c-silicon, complex formed by a substitutional gold dopant and a substitutional boron dopant, charge +1, spin 1/2, about C3v symmetry, nucleus: Si with 4 Si at 2.35 to 2.36 Å, 5.74 Å from the atom with the most spin, mean of 3 alike
functional: DD-PBE0 on HSE06 geometries
remark: sensitive to the k-mesh; the isotropic part lacks core polarization
Si-29 contact hyperfine constant: -5.02 MHz
A_dip(²⁹Si) (A∥ = A_iso + 2A_dip): -1.60 MHz

hafnon (hafnium silicate), nitrogen-for-oxygen substitution, charge +2, spin 1/2, about C1 symmetry, nucleus: Si with 3 O at 1.59 to 1.60 Å and 1 N at 1.84 Å, 1.84 Å from the atom with the most spin
functional: DD-PBE0 on HSE06 geometries
remark: a lower, rearranged state exists; the isotropic part lacks core polarization
Si-29 contact hyperfine constant: 22.6 MHz
A_dip(²⁹Si) (A∥ = A_iso + 2A_dip): 0.14 MHz

beta-silicon nitride, complex formed by a carbon-for-silicon substitution and a carbon-for-silicon substitution, charge +1, spin 1/2, about Cs symmetry, nucleus: Si with 4 N at 1.72 to 1.76 Å, 3.11 Å from the atom with the most spin, mean of 2 alike
functional: PBEsol on HSE06 geometries
remark: the isotropic part lacks core polarization
Si-29 contact hyperfine constant: 3.48 MHz
A_dip(²⁹Si) (A∥ = A_iso + 2A_dip): -0.56 MHz

4H-silicon carbide, complex formed by an oxygen-for-carbon substitution and fluorine in an interstitial position, 4H polytype, charge 0, spin 1/2, on the quasi-cubic site of C, about Cs symmetry, nucleus: Si with 4 C at 1.88 to 1.89 Å, 5.0 Å from the atom with the most spin, mean of 2 alike
functional: DD-PBE0 on HSE06 geometries
remark: the isotropic part lacks core polarization
Si-29 contact hyperfine constant: -23.4 MHz
A_dip(²⁹Si) (A∥ = A_iso + 2A_dip): -0.76 MHz

Si2N2O (Cmc21), N on O's site, charge 0, spin 1/2, about Cs symmetry, nucleus: Si with 4 N at 1.70 to 1.72 Å, 1.7 Å from the atom with the most spin, mean of 2 alike
functional: PBEsol on HSE06 geometries
remark: the isotropic part lacks core polarization
Si-29 contact hyperfine constant: 25.9 MHz
A_dip(²⁹Si) (A∥ = A_iso + 2A_dip): -1.00 MHz

alpha-quartz SiO2 (P3221), Mg on Si's site next to a vacancy of O, charge +1, spin 1/2, about C1 symmetry, nucleus: Si with 4 O at 1.59 to 1.67 Å, 1.67 Å from the atom with the most spin
functional: PBEsol on HSE06 geometries
remark: HSE06, which gave the structure, may spread the hole too far; the isotropic part lacks core polarization
Si-29 contact hyperfine constant: 24.6 MHz
A_dip(²⁹Si) (A∥ = A_iso + 2A_dip): -0.57 MHz

zincblende SiGe, complex formed by a germanium monovacancy and fluorine in an interstitial position, an ordered alloy, charge -1, spin 1, about Cs symmetry, nucleus: Si with 4 Ge at 2.39 to 2.40 Å, 2.39 Å from the atom with the most spin, mean of 2 alike
functional: r2SCAN on HSE06 geometries
remark: the isotropic part lacks core polarization
Si-29 contact hyperfine constant: -6.21 MHz
A_dip(²⁹Si) (A∥ = A_iso + 2A_dip): -1.40 MHz